DFT results

BaAg4As2 (P42/mnm), (001) facet, 10.7-Å-thick slab by HISS → D(E) averaged from about 0.2 eV below to about 0.2 eV above E_F 0.173 states/eV per atom
V4CrCo (P4/mmm), (110) surface, 8.2 Å film by LDA → D(E) averaged from about 0.2 eV below to about 0.2 eV above E_F 1.294 states/eV per atom
Mn2Pd3 (I4/mmm) by TM (remark: not the ground state) → D(E) averaged from about 0.2 eV below to about 0.2 eV above E_F 0.432 states/eV per atom, spin polarization around the Fermi energy -36.33 %, largest local spin magnetic moment μ_spin 3.961 μB [measured: Mn2Pd3 (phase not stated): ordered moment 4.1 μB (for Mn, neutron diffraction)]
LaYBi2 (R-3m), (11-20) facet, 11.3-Å-thick slab by r2SCAN → D(E) averaged from about 0.2 eV below to about 0.2 eV above E_F 0.296 states/eV per atom
Mn2Fe3Al4, (10-10) film, about 14 Å thick (on the ordered crystal's own axes) by optB88-vdW → D(E) averaged from about 0.2 eV below to about 0.2 eV above E_F 0.827 states/eV per atom, spin polarization around the Fermi energy -19.79 %, largest local spin magnetic moment μ_spin 3.398 μB
RuPt (P4/mmm), (110) facet, 5.7-Å-thick slab by vdW-DF-cx → D(E) averaged from about 0.2 eV below to about 0.2 eV above E_F 1.404 states/eV per atom
Sc2MoMn (P4mm), (110) surface, 4.3 Å film by PBEsol → D(E) averaged from about 0.2 eV below to about 0.2 eV above E_F 1.583 states/eV per atom
Ni5Cu (P4/mmm), (101) facet, 4.8-Å-thick slab by PBEsol → D(E) averaged from about 0.2 eV below to about 0.2 eV above E_F 1.762 states/eV per atom, spin polarization around the Fermi energy -77.46 %, largest local spin magnetic moment μ_spin 0.774 μB